According to LDA on r2SCAN+rVV10 geometries, a wurtzite-type Al$_{0.67}$Sc$_{0.33}$N(0001) capacitor with Ti-terminated TiN(111) electrodes at zero bias (8 cation planes thick, ordered alloy with zigzag chains of the rarer cation, rock-salt TiN strained to fit the film, abrupt single-domain model, with 2/3 N added for each outermost cation at its top interface, polarized away from the top interface) (remark: not checked against measurements; the electrode is strained by up to 5.6%; an electrode reconstructed; includes any change in the interface's reconstruction) has an uncorrected reaction energy for N uptake by the stoichiometric interface from N$_{2}$ at 0 K of -0.98 eV per N added. According to PBEsol on r2SCAN+rVV10 geometries, a short-circuited Mo(110)/wurtzite Al$_{0.67}$Sc$_{0.33}$N(0001)/Mo(110) capacitor (8 cation planes thick, ordered alloy with zigzag chains of the rarer cation, bcc Mo strained to fit the film, abrupt single-domain model, with 1 N added for each outermost cation at its top interface, polarized toward the top interface) (remark: not checked against measurements; includes any change in the interface's reconstruction) has an uncorrected reaction energy for N uptake by the stoichiometric interface from N$_{2}$ at 0 K of -1.76 eV per N added.